Simulation summary

1. Zn3O2S (Imm2), at 6 GPa: DFT (PBE) calculated Eg^dir 0.601 eV